{"compound": "AsGaSe2Te", "space_group": "R3m", "system": "on the lattice of SbGaSe2Te", "method": "LDA", "theoretical band gap [eV]": 0.3}